{"compound": "substrate-free Hf₀.₅Zr₀.₅O₂ film 6 cation layers thick, cut parallel to the (010) plane of the antipolar Pbca crystal", "system": "indices based on a 10.0 × 5.2 × 5.1 Å unit cell, layered Hf/Zr ordering, 5 adsorbed H₂O per face, 51 Å² surface cell", "method": "PBEsol on r2SCAN+rVV10 geometries", "remark": "the same calculation in r2SCAN+rVV10 missed its lab check; the bare film is only metastable", "energy change from the bare film (per H2O taken up, negative if favorable) [eV]": -1.270}
{"compound": "free-standing (010) slab of polar orthorhombic (Pca21) ZrO₂ with 6 cation layers", "system": "polar axis: c, adsorbed H₂O: 1 per face, cell area: 27 Å²", "method": "one-shot HSE06 on r2SCAN+rVV10 orbitals and geometries", "remark": "the same calculation in r2SCAN+rVV10 missed its lab check; the bare film is only metastable", "energy change from the bare film (per H2O taken up, negative if favorable) [eV]": -1.663}
{"compound": "freestanding (101)-oriented nonpolar Pbcn HfO₂ thin film with a thickness of 8 cation layers", "system": "orientation given for a 4.9 × 5.7 × 5.2 Å bulk cell, each surface carrying 3 adsorbed H₂O per 41 Å²", "method": "r2SCAN+rVV10", "remark": "this method missed its lab check; the bare film is only metastable", "energy change from the bare film (per H2O taken up, negative if favorable) [eV]": -1.695}
{"compound": "substrate-free film of 6 cation layers cut parallel to (0001) from a wurtzite-type AlN crystal (P63mc)", "system": "2×2 surface unit cell (33 Å²) with 2 each of OH⁻ and H⁺ adsorbed on the positive and negative sides, respectively", "method": "LDA on r2SCAN+rVV10 geometries", "remark": "not checked against measurements; unsure, as the film's gap is nearly or fully closed in r2SCAN+rVV10; includes the effect of the field from its faces' net charge; the bare film is only metastable", "energy change from the bare film (per pair of charges put on the faces, taking up H2O, negative if favorable) [eV]": -6.022}